At the DFT-PBEsol level, the (11-20) surface of ZnSnAsSb (R3m) (10.6 Å film) shows a mean distance to the nearest neighbour of 2.547 Å, a distance between the film's outermost nuclei of 9.283 Å and a shortest distance between two atoms of 2.400 Å. At the DFT-PBEsol level, the (10-10) facet of Nb-W compound NbW2 (P-3m1) (t_film = 7.8 Å) shows a mean distance to the nearest neighbour of 2.589 Å, a distance between the film's outermost nuclei of 6.107 Å and a shortest distance between two atoms of 2.546 Å.